Simulation summary

DFT (r2SCAN) run on BaMgSi (P63/mmc) (remark: doubtful: the gap is so narrow that the bands may be crossed or inverted) finished: theoretical VBM–CBM gap = 0.11 eV
hybrid DFT (HSE06) run on Rh2Ir3Pt3 (C222) finished: theoretical VBM–CBM gap = 0.00 eV
SCAN run on NbVRu3Si2 (R3m), +3% biaxial strain in the (0001) plane (remark: doubtful: the gap is so narrow that the bands may be crossed or inverted) finished: theoretical VBM–CBM gap = 0.08 eV
DFT-PBEsol run on HfNb4 (C2/m), on the lattice of TiNb4 finished: theoretical VBM–CBM gap = 0.00 eV
AM05 run on Ta2Ir3Co3 (Pm), fixed Mo2Ir3Co3 cell finished: theoretical VBM–CBM gap = 0.00 eV
r2SCAN+D4 run on Sb4Te3 (R-3m), -3% uniaxial strain along [11-20] finished: theoretical VBM–CBM gap = 0.00 eV
DFT-PBEsol run on Li2CrBr4 (C2/m), fixed Li2CrCl4 cell finished: theoretical VBM–CBM gap = 0.00 eV
DD-r2SCANH run on MgLi2GeS4 (I-42m), fixed MgLi2SnS4 cell finished: theoretical VBM–CBM gap = 4.40 eV
hybrid DFT (HSE06) run on chalcopyrite CuBSe2, -4.5% (001) biaxial strain, out-of-plane dimension fixed finished: theoretical VBM–CBM gap = 2.46 eV
hybrid DFT (HSE06) run on MgPdGa (I4mm) finished: theoretical VBM–CBM gap = 0.00 eV
hybrid DFT (HSE06) run on MgNbNi2 (Fm-3m) finished: theoretical VBM–CBM gap = 0.00 eV
M06-SX run on ZnAs2F12 (P-1) finished: theoretical VBM–CBM gap = 7.65 eV
TASK run on C7H10O5 (P1), at 4 GPa finished: theoretical VBM–CBM gap = 5.69 eV
HISS run on ordered Be2Hf0.25Ti0.75 (Fmmm) finished: theoretical VBM–CBM gap = 0.00 eV
r2SCAN+D3(BJ) run on C10H8N2S2 (P21/c), at 4 GPa finished: theoretical VBM–CBM gap = 2.50 eV
DFT (r2SCAN) run on V3In (Cmcm) finished: theoretical VBM–CBM gap = 0.00 eV [lab value: V3In (phase not stated): band gap 0 eV (a metal, no gap)]